Computed values

[rigid-ion Morse (force field)] SnSiO4 (space group #149), +3% (0001) biaxial strain: strain-induced change in total energy = 13.78 meV atom⁻¹, half-trace of the in-plane stress tensor (compression negative) = 3.445 GPa